Simulation summary

- CdGeAsSb (space group Cc, No. 9): r2SCAN+rVV10 (remark: doubtful: it includes the strain energy of another functional's geometry) enthalpy of formation -0.04 eV per atom
- Pb6S5Se (space group P-3m1, No. 164): r2SCAN+SOC enthalpy of formation -0.57 eV per atom
- Ba2AsCl (space group P4/mmm, No. 123): rSCAN enthalpy of formation -1.91 eV per atom
- WNiP (space group P-62m, No. 189): PBEsol enthalpy of formation -0.46 eV per atom
- Ti2Au (space group I4/mcm): HSE06 (remark: doubtful: it includes the strain energy of another functional's geometry) enthalpy of formation -0.08 eV per atom
- Pb2HfTiSe6 (space group P-1, No. 2): HSE06 enthalpy of formation -0.96 eV per atom
- CaY3Pt4Zn2 (space group C2, No. 5): r2SCAN enthalpy of formation -1.09 eV per atom
- ScAuTe2 (space group R-3m, No. 166): r2SCAN enthalpy of formation -0.84 eV per atom